Q: What does r2SCAN+D3(BJ) give for a two-dimensional crystal of I2PdSe6 (space group P-1) (1 ML)?
A: The ionization potential (IP) is 5.75 eV.

Q: What does DFT-HSE06 give for a (11-20) film of Mg2PbS3 (about 8 Å thick (on the ordered crystal's own axes))?
A: The ionization potential (IP) is 5.21 eV.

Q: What does rVV10 give for a sheet of ZrSn2S2Se4 (space group C2/m) (1 layer)?
A: The ionization potential (IP) is 6.02 eV.

Task: estimate the DFT-PBEsol result for CuFSeSr(100) (space group P4/nmm) (t_film = 8.0 Å).
Answer: ionization potential (IP) 3.76 eV

Q: What does DFT-PBEsol give for a (001) slab of SrZrO3 (strontium zirconium oxide) (space group C2/c) (t_film = 11.1 Å)?
A: The ionization potential (IP) is 5.25 eV.

Task: estimate the DFT-HSE06 result for the (10-10) surface of K2HfH6 (space group P-62m) (10.9 Å film).
Answer: ionization potential (IP) 4.51 eV

Task: estimate the vdW-DF3-opt2 result for the (001) surface of KLiCu2Br4 (space group I222) (8.3 Å film).
Answer: ionization potential (IP) 5.70 eV

Q: What does DFT-HSE06 give for the (100) surface of SrCrMn2F8 (space group Cmmm) (3.5 Å film) (remark: not the ground state)?
A: The ionization potential (IP) is 4.13 eV.

Task: estimate the DFT-PBEsol result for Bi2CaO4(010) (space group Fdd2) (t_film = 8.9 Å).
Answer: ionization potential (IP) 4.93 eV

Q: What does TASK give for CdMgS2(010) (space group Cm) (t_film = 6.1 Å)?
A: The ionization potential (IP) is 6.26 eV.

Q: What does r2SCAN+SOC give for O6Rh2W(001) (space group P42/mnm) (t_film = 18.0 Å)?
A: The ionization potential (IP) is 4.30 eV.

Task: estimate the r2SCAN+D3(BJ)-ATM result for the (11-20) surface of In5N3P2 (space group R3m) (3.7 Å film).
Answer: ionization potential (IP) 5.49 eV

Q: What does DFT-PBEsol give for CaGeSr(110) (space group F-43m) (t_film = 13.0 Å)?
A: The ionization potential (IP) is 3.14 eV.

Q: What does HSEsol+SOC give for BrI2La(001) (space group P21/m) (t_film = 22.5 Å)?
A: The ionization potential (IP) is 6.85 eV.

Task: estimate the DFT (LDA) result for CuSScSe(001) (space group C2/m) (t_film = 11.7 Å).
Answer: ionization potential (IP) 5.05 eV

Task: estimate the HISS+SOC result for Cd2S2TeZn(010) (space group Cm) (t_film = 4.1 Å).
Answer: ionization potential (IP) 6.62 eV